Computed values

Within PET-OMat-S (machine-learned potential), ordered InP0.5Sb0.5 in P3m1 (P3m1-ordered, unlike-pair fraction 50%) is found to have a volume per atom of 31.4 Å^3/atom.